[Tersoff (force field)] ordered Ge0.625Si0.375 (P3m1), at 2 GPa: lowest ω_opt(Γ) (< 0 if imaginary) = 79.05 1/cm
[DFT (PBE)] Ca3SbN (Pm-3m): lowest ω_opt(Γ) (< 0 if imaginary) = 105.6 1/cm
[GFN1-xTB (tight binding)] wurtzite gallium nitride (P63mc), -1.5% biaxial strain in the (11-20) plane: lowest ω_opt(Γ) (< 0 if imaginary) = 95.32 1/cm
[GFN1-xTB (tight binding)] ordered InSb0.25As0.75 (P-43m), +3% biaxial strain in the (001) plane, other dimensions held: lowest ω_opt(Γ) (< 0 if imaginary) = 22.85 1/cm
[SevenNet-l3i5 (machine-learned potential)] Mn3Ni3SbP2 (P-6): lowest ω_opt(Γ) (< 0 if imaginary) = 101.9 1/cm
[PBE+D3(BJ)] MoSTe (R3m), +2.4% biaxial strain in the (0001) plane, other dimensions held: lowest ω_opt(Γ) (< 0 if imaginary) = 159.8 1/cm
[MACE-MPA-0 (machine-learned potential)] grattarolaite (Fe3PO7) (remark: not the ground state): lowest ω_opt(Γ) (< 0 if imaginary) = 20.07 1/cm
[SevenNet-0 (machine-learned potential)] La2Pt2GaAs (Imm2): lowest ω_opt(Γ) (< 0 if imaginary) = 39.68 1/cm
[GFN1-xTB (tight binding)] B6N5Sb (R32) (remark: doubtful: it relaxed to a cell whose proportions differ from the given one's by over 8%): lowest ω_opt(Γ) (< 0 if imaginary) = -229.4 1/cm
[optB88-vdW] SiSn (P63mc), -0.5% biaxial strain in the (0001) plane: lowest ω_opt(Γ) (< 0 if imaginary) = 39.41 1/cm
[SevenNet-l3i5 (machine-learned potential)] GeRuSi (F-43m): lowest ω_opt(Γ) (< 0 if imaginary) = 169.1 1/cm
[MACE-MPA-0 (machine-learned potential)] AlInGa2O6 (Cm): lowest ω_opt(Γ) (< 0 if imaginary) = 82.47 1/cm
[DFT (PBEsol)] ordered PbS0.5Se0.5 (P2/m), +2% biaxial strain in the (010) plane, other dimensions held: lowest ω_opt(Γ) (< 0 if imaginary) = -30.28 1/cm
[PET-OMAD-S (machine-learned potential)] NiSi2 (Fm-3m), +2% uniaxial strain along [111]: lowest ω_opt(Γ) (< 0 if imaginary) = 295.8 1/cm
[DFT (PBE)] RbPb2PBr2 (P-6m2), +2% biaxial strain in the (0001) plane: lowest ω_opt(Γ) (< 0 if imaginary) = 26.07 1/cm
[MACE-MPA-0+D3(BJ) (machine-learned potential)] InGaAl2Se6 (R3): lowest ω_opt(Γ) (< 0 if imaginary) = 48.54 1/cm
[GFN1-xTB (tight binding)] ordered In0.25Ga0.75As (Amm2), +4.5% biaxial strain in the (001) plane, other dimensions held: lowest ω_opt(Γ) (< 0 if imaginary) = 37.49 1/cm
[DFT (PBEsol)] YGaN2 (P4/mmm): lowest ω_opt(Γ) (< 0 if imaginary) = -248.4 1/cm
[DFT (PBE)] beryllium (Be) (P63/mmc), +1.6% biaxial strain in the (0001) plane, other dimensions held (remark: doubtful): lowest ω_opt(Γ) (< 0 if imaginary) = 489.1 1/cm
[SevenNet-l3i5 (machine-learned potential)] LiSrGaP2 (I-4m2): lowest ω_opt(Γ) (< 0 if imaginary) = 50.04 1/cm
[r2SCAN meta-GGA] rutile (titanium dioxide), -0.75% biaxial strain in the (001) plane: lowest ω_opt(Γ) (< 0 if imaginary) = 104.6 1/cm
[PET-OMat-S (machine-learned potential)] HgMn3S2Te2 (P3m1): lowest ω_opt(Γ) (< 0 if imaginary) = 20.71 1/cm
[MACE-MPA-0 (machine-learned potential)] FePtNi6 (P4/mmm): lowest ω_opt(Γ) (< 0 if imaginary) = 115.4 1/cm
[DFT (PBEsol)] CsGeCl3 (Pm-3m), on the lattice of CsGeBr3: lowest ω_opt(Γ) (< 0 if imaginary) = -173.2 1/cm
[CHGNet 0.3.0 (machine-learned potential)] wurtzite cadmium sulfide, +4.5% shear strain between [0001] and [1-100]: lowest ω_opt(Γ) (< 0 if imaginary) = 41.34 1/cm
[EAM (force field)] Au2CuAl (I-4m2): lowest ω_opt(Γ) (< 0 if imaginary) = 94.75 1/cm
[r2SCAN meta-GGA] ordered Sn0.5Si0.5O2 (P2): lowest ω_opt(Γ) (< 0 if imaginary) = 64.71 1/cm, mean electronic dielectric constant ε∞ = 2.979, mean long-wavelength refractive index = 1.726
[PBE+D3(BJ)] demicheleite-(Cl) (bismuth sulfochloride), +3% biaxial strain in the (001) plane: lowest ω_opt(Γ) (< 0 if imaginary) = 19.44 1/cm, mean electronic dielectric constant ε∞ = 7.556, mean long-wavelength refractive index = 2.749
[DFT (PBEsol)] ordered BaS0.5Te0.5 (R-3m): lowest ω_opt(Γ) (< 0 if imaginary) = 72.15 1/cm
[DFT (PBEsol)] ordered Cd0.5Zn0.5Te (R3m): lowest ω_opt(Γ) (< 0 if imaginary) = 33.78 1/cm
[DFT-LDA] Mg2ZnO3 (P-3m1), -1.2% biaxial strain in the (0001) plane: lowest ω_opt(Γ) (< 0 if imaginary) = 148.4 1/cm, mean electronic dielectric constant ε∞ = 3.594, mean long-wavelength refractive index = 1.896, refractive index difference ne − no = -0.011
[DFT (PBE)] Y2CoSn8 (P4/mmm): lowest ω_opt(Γ) (< 0 if imaginary) = 33.90 1/cm